Simulation summary

compound  space group  system  functional  remark  lowest eigenvalue of the elastic dipole tensor in charge state -2, with the Fermi level at the VBM (positive for lattice expansion) [eV]  elastic dipole tensor, middle principal component, q = -2, EF at VBM, positive if the defect expands the lattice [eV]  largest elastic dipole eigenvalue at charge -2, Fermi energy at the valence-band maximum (positive if the lattice expands) [eV]
monoclinic HfO2  #14  Si–O defect pair (Si_Hf–O_i), lowest-energy configuration for each charge state  DD-r2SCAN  not checked against measurements  -15.3  -3.1  11.3